CoBiS4 (space group C2/m, no. 12); vdW-DF2 (remark: without LO-TO splitting); highest zone-center phonon: 280 cm-1
Hg2Zn4S3Se3 (space group P3m1, no. 156), ε_[0001] = +2%, uniaxial; Stillinger-Weber (force field); energy relative to the unstrained cell: 2.427 meV/atom; uniaxial stress, positive in tension: 1.692 GPa
TaBSe (space group R-3m, no. 166); rVV10; formation energy: -0.71 eV/atom
Co7Au (space group Fm-3m, no. 225); hybrid DFT (HSE06); magnetic moment: 1.78 μB/atom
YBiO4 (space group C2/c); mBEEF (remark: doubtful: it includes the strain energy of another functional's geometry); formation energy: -2.24 eV/atom
VGeSb (space group I4mm, no. 107); DFT (PBEsol); bulk modulus: 120 GPa
Zr3Pd4BiAs3 (space group I222, no. 23); DFT (PBEsol); electron effective mass: 0.39 m_e
TiGaSi (space group Cmcm, no. 63), under biaxial strain of -1.2% in the (001) plane; hybrid DFT (HSE06); volume: 14.6 Å³/atom
Ga3AlPAs3 (space group R3m), +2.4% biaxial strain in the (11-20) plane, other dimensions held; PET-OMAD-S (machine-learned potential) (remark: without LO-TO splitting); highest zone-center phonon: 349 cm-1
NaYIn2I6 (space group R3, no. 146); DFT (LDA); volume: 38.5 Å³/atom
FeGa2Se4 (space group P-42m, no. 111); optB88-vdW (remark: not the ground state); magnetic moment: 0.57 μB/atom
2H-silver aluminate; DFT (r2SCAN); mean lattice thermal conductivity at 300 K: 43.57 W/(m K); lattice thermal conductivity across the c axis at 300 K: 46.74 W/(m K); lattice thermal conductivity along the c axis at 300 K: 37.23 W/(m K); mean lattice thermal conductivity at 300 K with a single isotope of each element: 44.13 W/(m K)
TaRuN2 (space group P321); SG4; density of states within about 0.4 eV of the Fermi level: 0.552 states/eV per atom
Ba2IrZnO6 (space group Fm-3m, no. 225); DFT (r2SCAN) (remark: not the ground state); volume: 13.3 Å³/atom
SnB2TiS6 (space group R-3, no. 148), under biaxial strain of +0.5% in the (0001) plane; DFT (PBEsol); lowest optical phonon at the zone centre (negative if imaginary): 48.44 cm⁻¹
Au7Ga (space group Fm-3m, no. 225); OFR2; calculated band gap: 0.00 eV
cubic perovskite strontium metasilicate, under 10 GPa pressure; hybrid DFT (HSE06); calculated band gap: 5.41 eV
CoPS (space group Pmn21), +1% uniaxial strain along [100]; optB88-vdW; volume: 13.8 Å³/atom
SiGeSb (space group P-3m1); DFT (r2SCAN); density of states within about 0.2 eV of the Fermi level: 0.013 states/eV per atom
TaMo3Au2 (space group Amm2); hybrid DFT (HSE06); formation energy: 0.11 eV/atom
MgLaScCd (space group F-43m); DFT (PBEsol) (remark: without LO-TO splitting); highest zone-center phonon: 213 cm-1
chalcopyrite MgSnP2, +3.6% uniaxial deformation along [110], cell otherwise fixed; DD-RSH-CAM; calculated smallest direct gap: 1.877 eV
BaRuAs (space group P4/nmm, no. 129), under biaxial strain of +1% in the (001) plane; DFT (r2SCAN); strain normal to the (001) plane: -0.731 %
HfW (space group P21/m, no. 11); DFT (LDA); density of states within about 0.2 eV of the Fermi level: 0.957 states/eV per atom; mean Fermi velocity: 3.920 10⁵ m/s